Computed values

Calculations on Ca2MgPt3Ge4 [P-4m2, No. 115] with r2SCAN yield a DOS(EF) of 0.45 per eV per atom.

Calculations on Ba3Rh2ZrO9 [P63/mmc] with r2SCAN yield a DOS(EF) of 0.26 per eV per atom.

Calculations on PdIn2 [I4/mcm, No. 140] with r2SCAN yield a DOS(EF) of 0.38 per eV per atom.

With r2SCAN, we obtain for ZrTiB4 [P6/mmm, No. 191] a DOS(EF) of 0.11 per eV per atom.

Calculations on Bi3MgZn2O8 [P-1] with r2SCAN yield a DOS(EF) of 0.20 per eV per atom.

Calculations on Nb4FeSi [I422, No. 97] with r2SCAN yield a DOS(EF) of 0.77 per eV per atom.

Calculations on Ta2Pd6Pt [C2/m, No. 12] with r2SCAN yield a DOS(EF) of 0.48 per eV per atom.

Calculations on Ta4Nb2Ge3C3 [C2/c, No. 15] with r2SCAN yield a DOS(EF) of 0.31 per eV per atom.

With r2SCAN, we obtain for Ba2InGa3Sn4 [P-4m2, No. 115] a DOS(EF) of 0.34 per eV per atom.

With r2SCAN, we obtain for Mg2Pd2Ga3 [C2/m, No. 12] a DOS(EF) of 0.25 per eV per atom.

With r2SCAN, we obtain for LaCu4 [I-4m2, No. 119] a DOS(EF) of 0.45 per eV per atom.

With r2SCAN, we obtain for La2Ir5Zn5 [Pmmm, No. 47] a DOS(EF) of 0.57 per eV per atom.

Calculations on BaNi2 [P21/m, No. 11] with r²SCAN+rVV10 yield a DOS(EF) of 0.87 per eV per atom.

Calculations on VFe4Zn [F-43m, No. 216] with r2SCAN yield a DOS(EF) of 0.33 per eV per atom.

Calculations on HoTl [Pm-3m, No. 221] with r2SCAN yield a DOS(EF) of 0.71 per eV per atom.

Calculations on NbWMo [C2/m, No. 12] with r2SCAN yield a DOS(EF) of 0.46 per eV per atom.